Task: estimate the SOGGA result for a Zr-for-Ba substitution in Ba2LaTaO6 (No. 148) (1 in 8).
Answer: substitution energy 2.95 eV

Task: estimate the HSE06 result for the (111) surface of Pd2Ni6N (Fm-3m) (8.4 Å film).
Answer: near-Fermi-level density of states (DOS, window half-width ≈ 0.2 eV) 0.632 states/eV per atom

Task: estimate the r2SCAN result for a neutral Zr-site vacancy (site 2 of 2) in Hf2Zr2MoC5 (No. 160) (30-atom cell, from the pure elements).
Answer: ΔEf 9.34 eV

Task: estimate the HSE06 result for the (101) surface of TlAlPo2 (No. 140) (10.7 Å film).
Answer: calculated min. direct gap 1.222 eV

Q: What does HSE06 give for the (111) surface of Ni6In2C (No. 225) (8.6 Å film)?
A: The near-Fermi-level density of states (DOS, window half-width ≈ 0.2 eV) is 0.386 states/eV per atom.

Task: estimate the WC result for Mn substituting for Zn in stannite Cu2ZnGeSe4 (I-42m) (1 in 4) (remark: doubtful: it includes the strain energy of another functional's geometry).
Answer: substitution energy 0.52 eV

Task: estimate the HSE06 result for a neutral W-site vacancy (next to 4 Ta, 1 V and 9 W) in TaVW4 (No. 123) (24-atom cell, from the pure elements) (remark: doubtful: it includes the strain energy of another functional's geometry).
Answer: ΔEf 4.25 eV

Q: What does BEEF-vdW give for NiPdIr4Si4 (C2/m)?
A: The atomic volume is 14.3 Å³ per atom.